DFT results

In the lab, MgTiO3 (R-3) shows a thermal conductivity of 6.7 W/(m K) (ceramic, 298 K, 1.7% porosity) and a thermal conductivity of 7.53 W/(m K) (commercial dielectric ceramic grade).
Q: What does Boltzmann equation in PET-MAD, on a structure that the potential relaxed and DFT didn't give for magnesium titanate (R-3) (temperature: 300)?
A: The wave-like tunneling fraction of κL at 300 K from the Boltzmann transport equation with a machine learning potential is 5.27 %, the τ_4ph⁻¹/τ_tot⁻¹ for heat-carrying phonons at T = 300 K (machine-learned potential, Boltzmann equation) is 5.5 %, the phonon mean free path at 50% cumulative lattice thermal conductivity at 300 K (BTE, machine-learning potential) is 37.1 nm, the aa component of the lattice thermal conductivity tensor at 300 K (phonon Boltzmann equation, ML interatomic potential) is 12.30 W/mK, the κ_lat along the b axis at 300 K from the phonon Boltzmann equation with a machine-learned potential is 12.30 W/mK and the κL,c(300 K) from MLIP + phonon BTE is 12.33 W/mK.

Q: What does DFT-r2SCAN give for Sn₂GeOsS₄ (P1)?
A: The ρ_calc is 6.03 g/cm³ and the crystal binding energy relative to isolated atoms is 4.17 eV/atom.

Task: estimate the r2SCAN+U result for NbMoO₄ (P-42₁m).
Answer: modulus of elasticity in shear 87 GPa and Young's modulus E 231 GPa

Q: What does DFT-HSE06 give for bismuth niobate (C2/c)?
A: The net magnetization is 0.00 μB/atom.

Q: What does DFT-r2SCAN give for the MoTc₂C₂ (0001) surface (P6₃/mmc)?
A: The surface energy per unit area is 3.26 J m⁻².

Q: What does DFT-HSE06 give for MgGa₄Al₇Nb₃O₂₄ (Cm)?
A: The computed direct gap Eg^dir is 2.12 eV.

Task: estimate the G0W0@r2SCAN result for BaCaSi (Pnma).
Answer: onset energy of fast electron-initiated impact ionization (G0W0) 2.7 eV, onset energy of fast impact ionization for holes (G0W0) 1.6 eV, one-shot GW lifetime of electrons 15 eV above the bottom of the conduction band 0.28 fs and computed G₀W₀ QP energy gap taken as input to the ionization rates 0.73 eV

Task: estimate the r2SCAN+U result for Bi₄Ni₄O₁₁ (Pnma).
Answer: formation enthalpy -1.22 eV/atom